Crystal  Space group  System  Theory  Remark  Result
RbAlS2  Ama2, #40  -  PET-OMat-S (machine-learned potential)  -  E_form -1.31 eV atom⁻¹
BaPbTi2S6  P4/mmm  2 + 2 superlattice  r²SCAN  -  E_form -1.44 eV atom⁻¹
CsTbS2  R-3m, #166  -  PBEsol+SOC  -  magnetic moment 1.48 Bohr magnetons per atom
NiSi  Pmmn, #59  -  AM05  -  D(E) averaged from about 0.4 eV below to about 0.4 eV above EF 0.282 states/eV per atom
CoNiFe2  Imm2, #44  -  EAM (force field)  -  bulk modulus B0 147 GPa
Au2MnRhS4  P2/c, #13  (2,2) superlattice  HSE  doubtful: the cell isn't fully relaxed  D(E) averaged from about 0.4 eV below to about 0.4 eV above EF 0.112 states/eV per atom; spin polarisation near the Fermi level 99.07 %; largest single-site spin moment (m_max) 3.838 Bohr magnetons
Hf2Sn  I4/mmm, #139  -  DFT-LDA  -  calculated E_gap 0.00 eV
TiSiO4  I41md  -  DFT-LDA  -  effective mass of electrons 1.79 m_0
HfSSe  -  two-dimensional structure, bilayer, 180° twist, Se on top of Hf  PBE0@PBE  -  electron affinity (EA) 4.32 eV
Ca2SiGeO6  R-3m, #166  (2,2) superlattice  AM05  doubtful: it includes the strain energy of another functional's geometry  E_form -2.56 eV atom⁻¹
CrTi2HfC4  Cm, #8  -  WC  -  magnetic moment 0.15 Bohr magnetons per atom
CuInBr4  I-4  -  revTPSS  doubtful: it includes the strain energy of another functional's geometry  E_form -0.66 eV atom⁻¹
UNiP2  P4/nmm, #129  -  mTASK  -  magnetic moment 0.39 Bohr magnetons per atom
Ni2N  Pnnm  -  r²SCAN  -  calculated E_gap 0.00 eV
BaNiSn  C2/m, #12  -  r²SCAN  -  D(E) averaged from about 0.4 eV below to about 0.4 eV above EF 0.570 states/eV per atom
EuLiTeH  P4/nmm, #129  -  SevenNet-0 (machine-learned potential)  -  Hill-averaged shear modulus GH 17.08 GPa; Young's modulus E in the Hill approximation 44.36 GPa; elastic stiffness c11 70.93 GPa; elastic stiffness c12 18.73 GPa; elastic stiffness c13 30.10 GPa; elastic stiffness c33 39.60 GPa